Calculated properties

| Crystal | Space group | System | experimental value | Method | Remark | Electron band mass [m0] |
|---|---|---|---|---|---|---|
| CdBe2N2 | P-3m1, #164 | lattice fixed to that of MgBe2N2 | - | rSCAN | - | 0.54 |
| SnWS5 | C2, #5 | +3% [010]/[100] shear strain | - | PBEsol | doubtful: the cells may differ in a second way, such as a distortion that only some of them made, so their differences needn't come from the stated change | 0.63 |
| GeSiO4 | Cc, #9 | ε_biax = +0.8% in the (001) plane | - | PBEsol | - | 0.57 |
| BiSbSe3 | - | sheet | - | LDA | - | 0.11 |
| CsInO2 | P6_3/mmc, #194 | - | - | PBEsol | - | 0.28 |
| h-boron nitride | P6_3/mmc, #194 | -2.4% strain along [1-100], no Poisson relaxation | - | rev-vdW-DF2 | - | 0.53 |
| Pb2ZrSnO6 | Pmm2 | - | - | LDA | - | 0.33 |
| magnesium metasilicate | R32, #155 | - | - | LDA+U | - | 0.38 |
| Re2O4Cl5 | P1, #1 | biaxially strained by +1.5% in the (001) plane, cell otherwise fixed | - | PBEsol | doubtful | 4.00 |
| LuYAl2O6 | R32 | at 1.5 GPa | - | r2SCAN | - | 1.12 |
| WMoSe2Te2 | P-6m2, #187 | ε_biax = -0.5% in the (0001) plane | - | LDA | doubtful | 0.49 |
| MgCdSn2O6 | R3, #146 | +1.8% [11-20]/[0001] shear strain | - | PBE+D3(BJ) | - | 0.20 |
| ZnSiO3 | R32 | -1% uniaxial strain along [0001] | - | PBEsol | - | 0.32 |
| Na2MnF4 | I4/mmm, #139 | - | - | r2SCAN+rVV10 | - | 0.57 |
| NaAuBr2 | R-3m, #166 | - | - | r2SCAN | - | 0.27 |
| 21R-carborundum | R3m, #160 | ε_biax = +1.6% in the (0001) plane | unstrained SiC (alpha, wurtzite, P63mc): electron mass = 0.6 m_e (300 K) | GFN1-xTB (tight binding) | - | 0.58 |
| Al3As2Sb | Cm, #8 | - | - | r2SCAN | doubtful | 0.32 |
| HfZrSnO6 | P3m1 | at 7.5 GPa | - | PBE | - | 0.73 |
| K2S3 | Cmc21 | - | - | GLLB-SC | - | 0.61 |
| α-trisilicon tetranitride | P31c, #159 | ε_biax = +1.6% in the (0001) plane | Si3N4 (amorphous): electron mass = 0.5 m_e (film, approximate value) | LDA | - | 0.72 |
| TiC3O8 | C2, #5 | - | - | PBEsol | doubtful | 2.67 |
| Na2H3CO4F | P2_1/m, #11 | ε_biax = -2% in the (010) plane | - | r2SCAN | - | 0.59 |
| Sr2GaSbO6 | Fm-3m, #225 | ε_biax = +2% in the (110) plane | - | PBEsol | - | 0.17 |
| MgZnGe2O6 | R3, #146 | lattice fixed to that of MgZnSn2O6 | - | PW91 | - | 0.22 |